DFT results

Within HSE, InGaB2As3Sb (Cm) is found to have a mixing energy relative to In<sub>2</sub>B<sub>2</sub>As<sub>3</sub>Sb and Ga<sub>2</sub>B<sub>2</sub>As<sub>3</sub>Sb in the Cm structure of -7.759 meV atom⁻¹.